- BiSb3STe5 (space group Cm), neutral V(Te) defect (site 3 of 5), 30-atom supercell, referenced to the pure elements: PBE+D3(BJ) formation enthalpy 1.40 eV
- C15 ZrMo2 (space group Fd-3m), neutral Mo vacancy, 24-atom cell, Mo-rich: DFT-PBE formation enthalpy 3.34 eV
- molybdenum tetraboride (space group Immm), neutral V(B) defect, 25-atom cell, B-rich growth conditions: DFT (LDA) (remark: doubtful: it includes the strain energy of another functional's geometry) formation enthalpy 2.81 eV
- TaWMo2S8 (space group Pmm2), neutral Ta-on-Mo antisite (site 1 of 2), 24-atom cell, from the pure elements: r2SCAN+rVV10 formation enthalpy -0.50 eV
- GaAlN2 (space group P3m1), neutral Ga(i) defect, 36-atom supercell, referenced to the pure elements: PW91 (remark: doubtful: it includes the strain energy of another functional's geometry) formation enthalpy 9.30 eV
- RuAl2 (space group I4/mmm), neutral Al(Ru) defect, 27-atom cell, Al-rich growth conditions: DFT-r2SCAN (remark: doubtful: it includes the strain energy of another functional's geometry) formation enthalpy 0.53 eV
- Ge4Si (space group C2/m), neutral Si-on-Ge antisite (site 3 of 4), 30-atom cell, Si-rich: MACE-MPA-0 (machine-learned potential) formation enthalpy 0.04 eV
- HfZrTiN3 (space group P3m1), neutral V(Hf) defect, 24-atom supercell, referenced to the pure elements: PET-OMAD-S (machine-learned potential) formation enthalpy 3.32 eV
- Al2InGa3N3P3 (space group P31m), neutral Ga(Al) defect, 36-atom supercell, referenced to the pure elements: DFT-PBEsol formation enthalpy 1.30 eV
- Zr2GeSiO8 (space group I-4), neutral O vacancy (next to 1 Si), 24-atom cell, from the pure elements: DFT (LDA) formation enthalpy 6.36 eV
- tetragonal platinous sulfide, neutral S(Pt) defect, -1% biaxial (001) strain, 32-atom supercell, Pt-rich conditions: DFT-PBE formation enthalpy 2.23 eV
- HfTaCr4N6 (space group P3m1), neutral Cr(Ta) defect, 48-atom supercell, referenced to the pure elements: MACE-MPA-0 (machine-learned potential) (remark: not the ground state) formation enthalpy 0.61 eV